Rh2AuIn in P4/mmm; LDA (remark: doubtful: it includes the strain energy of another functional's geometry); heat of formation: -0.1 eV atom⁻¹